- U2CoPtSn (space group Pmc21): OFR2 net magnetic moment 0.5 μB per atom
- trigonal Co₂Pt (space group P3̄m1, trigonal), +2% biaxial strain in (0001), no Poisson relaxation: PBEsol+SOC density of states within about 0.2 eV of the Fermi level 0.947 states/eV per atom, largest spin moment on one atom 1.784 μB, largest orbital moment on one atom, in size 0.095 μB
- FeRh2Al3 (space group P4/mmm): PBEsol calculated band gap 0.0 eV
- hexagonal Nb₄GaC₂P (space group P6̄m2, hexagonal): AM05 (remark: doubtful: it includes the strain energy of another functional's geometry) formation energy -0.8 eV per atom
- monoclinic VAu₄ (space group C2/m, monoclinic): r2SCAN volume 17 Å³ per atom
- orthorhombic Cs₄Au₂PAs (space group Amm2, orthorhombic): PET-OMat-S+D3(BJ) (machine-learned potential) formation energy -0.5 eV per atom
- tetragonal Mo₃C₂ (space group P4/mbm, tetragonal): HSE06 density of states within about 0.2 eV of the Fermi level 0.496 states/eV per atom
- half-Heusler YNiSb: HSE06 calculated band gap 0.5 eV
- tetragonal Fe₃Pt₁₂Al (space group P4/mmm, tetragonal), biaxially strained by +1.5% in the (001) plane: PBEsol volume 15 Å³ per atom
- orthorhombic Cs₃RbSe₂ (space group Ibam, orthorhombic): SevenNet-0+D3(BJ) (machine-learned potential) shear modulus (Hill average) 4.87 GPa, Young's modulus (Hill average) 13.09 GPa, highest zone-centre vibration of the computed cell 92.17 cm⁻¹, energy relative to the P-4m2 order -3.219 meV/atom, Poisson's ratio (Hill average) 0.343, longitudinal speed of sound in a polycrystal 2.340 km/s
- rhombohedral Ca₃NiTiO₆ (space group R3̄c, rhombohedral): PBEsol volume 12 Å³ per atom
- tetragonal Fe₃CoAl₄ (space group P4/mmm, tetragonal): PBEsol+DMFT largest lasting moment of a d shell in the paramagnet 0.623 μB, largest instantaneous moment of a d shell 1.732 μB, mass enhancement of the quasiparticles 1.698